| Compound | Symmetry | Case | experiment | Functional | Remark | Result |
|---|---|---|---|---|---|---|
| Ge3Ir4ScSr2 | P-4m2 | neutral Ir_i, supercell of 30 atoms | - | DFT (LDA) | - | density of states N(E) averaged over approximately EF ± 0.4 eV 0.429 states/eV per atom |
| Ge3O8Sn | P2/m | Cl_O (site 3 of 4), substitution level 1/32 | - | hybrid DFT (HSE06) | - | computed largest gap near EF 2.643 eV; computed energy gap between occupied and unoccupied states 0.000 eV |
| C40 chromium disilicide | P6_222 | Sn_Si, substitution level 1/18 | undoped CrSi2 (C40, P6222): band gap 0.35 eV (thermal gap, resistivity and Hall effect) | DD-r2SCANH | - | computed largest gap near EF 0.710 eV; computed energy gap between occupied and unoccupied states 0.710 eV |
| (001) CuGaOS surface | P2_1/c | 8.8 Å slab | - | DFT (r2SCAN) | - | E_vac − E_VBM 5.31 eV |
| AuSc | Pm-3m | Cd_Sc, substitution level 1/16 | - | DFT (PBEsol) | - | ΔE_sub 0.67 eV |
| Cr6MgP4 | P-6m2 | neutral V_P (6-fold site), supercell of 33 atoms | - | DFT (PBEsol) | doubtful | mean outward displacement of first-shell atoms from the defect site 0.007 Å; maximum host-atom displacement 0.138 Å |
| Pt4S3Se3Te2 | P1 | - | - | rVV10 | - | density of states N(E) averaged over approximately EF ± 0.4 eV 0.347 states/eV per atom |
| CoPt9Sn2 | P4/mmm | neutral Pt_Sn, supercell of 24 atoms | - | DFT (r2SCAN) | not the ground state | mean outward displacement of first-shell atoms from the defect site -0.009 Å; maximum host-atom displacement 0.079 Å |